First-principles data

Calculations on the (001) surface of AgMgSn2Te4 [P2/m] (ending in half a plane of MgSn over Te) with r2SCAN+rVV10 yield an isotropic surface stress f (tensile positive) of -0.1 N/m.
With HSE06, we obtain for the La-Sc pair (La_Hf–Sc_Hf) in o-HfO2 [Pca21] (remark: the host may rearrange around La_Hf–Sc_Hf(0)) a total magnetic moment in charge state 0 of 0 μ_B.
Calculations on the H interstitial in monoclinic TiGa4O8 [C2/m] with DD-RSH-CAM (remark: further charges may be stable) yield a (+/0) CTL above the VBM of 4.34 eV and a donor ionization energy (+/0) of 1.51 eV.
With r2SCAN with HSE06 band edges, we obtain for a substitutional Be impurity at the B site in monoclinic RbZn4B3O9 [P2/c] (defect at 2f (0.5, 0.65, 0.25), synthesis conditions under which it forms most readily) (remark: further charges may be stable) a defect formation energy ΔH_D,q (q = +1, E_F = E_V) of 2.79 eV, a defect formation energy ΔH_D,q (q = 0, E_F = E_V) of 2.35 eV and a defect formation energy ΔH_D,q (q = -1, E_F = E_V) of 3.53 eV.
Calculations on the (0001) surface plane of hexagonal Cu6LaCa2 [P6/mmm] (outermost layer half a layer of Ca2La, subsurface 6 Cu) with r2SCAN yield an isotropic surface stress f (tensile positive) of 0.5 N/m.
Calculations on a substitutional C impurity at the O site in monoclinic AgIrS2O8 [C2/m] (8j site at (0.02, 0.26, 0.29)) with r2SCAN with HSE06 band edges yield an unpaired electron number in the q = +1 state of 1, an unpaired electron number in the q = 0 state of 0.00 and an unpaired electron number in the q = -1 state of 1.
Calculations on the (11-1) surface of ZnGa2VO6 [C2/c] (ending in ZnO over Ga, from the bulk band edges) with r2SCAN+U yield a conduction band minimum below the vacuum level of 5.0 eV.
With r2SCAN+rVV10, we obtain for SnSiS3 [P21/c] an energy of exfoliation of 18.3 meV Å⁻², an energy of exfoliation of 63 meV atom⁻¹ and a single-layer ionisation potential of 5.97 eV.
With r2SCAN, we obtain for the (001) surface plane of orthorhombic ordered ZrAsTe0.5Se0.5 [Imm2] (outermost layer Te, subsurface Zr and, on the other side, outermost layer Se, subsurface Zr) an avg. surface energy γ_s of 1.10 J/m² and a mean direction-averaged surface stress (tensile positive) of 1.4 N/m.
Calculations on the (11-20) surface plane of rhombohedral GaNi2SbO6 [R3] (outermost layer O, subsurface O and O, from the bulk band edges) with r2SCAN+U yield a conduction band minimum below the vacuum level of 5.7 eV.
Calculations on the (110) surface plane of monoclinic Ti3Se4 [C2/m] (outermost layer Se, subsurface Ti and Se) with r2SCAN yield a local moment on the titanium atoms nearest the surface of 0.38 μ_B.
Calculations on the (111) surface plane of monoclinic V3LaO9 [P21/m] (outermost layer half a layer of O, subsurface half a layer of O, half a layer of O and O) with r2SCAN yield a surface energy σ of 0.5 J/m².
With r2SCAN+rVV10, we obtain for the (100) surface plane of monoclinic Bi2Ir [P21/c] (outermost layer Bi, subsurface Ir) a WF of 4.5 eV.
With r2SCAN, we obtain for the (101) surface plane of tetragonal Rh2MgSc3 [P4/mmm] (outermost layer Rh, subsurface Sc) a surface energy σ of 1.7 J/m².
With r2SCAN, we obtain for the (10-1) surface plane of monoclinic Ga2Ca3P4 [C2/c] (outermost layer Ga, subsurface CaP, from the bulk band edges) a conduction band minimum below the vacuum level of 2.5 eV.
Calculations on the (0001) surface plane of hexagonal Co3TbB2 [P6/mmm] (outermost layer TbB2, subsurface 3 Co and, on the other side, outermost layer 3 Co, subsurface TbB2) with r2SCAN yield an avg. surface energy γ_s of 2.58 J/m² and a mean direction-averaged surface stress (tensile positive) of 1.7 N/m.